DFT results

formula  space group  system  theory  calculated band gap [eV]
BiBr3 (bismuth bromide)  P2_1/c, #14  -  vdW-DF2  2.44
Co1 Ge1 Pt3 Si3  Pm, #6  -2.4% biaxial strain in the (010) plane  WC  0.00
Li1 Pd2 Sc1  Fm-3m, #225  -  HSE  0.00
Pt2 S6 V1  P-3m1, #164  at 2 GPa  HSE12s  0.00